vdW-DF-cx run on Hf3S4Se2 in Cm finished: orientationally averaged effective hole mass (harmonic average) = 0.316 mₑ
PBEsol run on Li2MgSiSe3S in P1 finished: orientationally averaged effective hole mass (harmonic average) = 1.048 mₑ, arithmetic mean of the Voigt and Reuss shear moduli = 14.22 GPa, Young's modulus (Voigt–Reuss–Hill average) = 37.84 GPa, Voigt-Reuss-Hill Poisson ratio ν_VRH = 0.330, polycrystalline longitudinal elastic wave velocity v_l = 4.263 km s⁻¹
TASK run on Ba2CuO2F in R-3m (remark: doubtful) finished: orientationally averaged effective hole mass (harmonic average) = 7.137 mₑ
r2SCAN run on RbClF in I4/mmm (remark: doubtful) finished: orientationally averaged effective hole mass (harmonic average) = 3.726 mₑ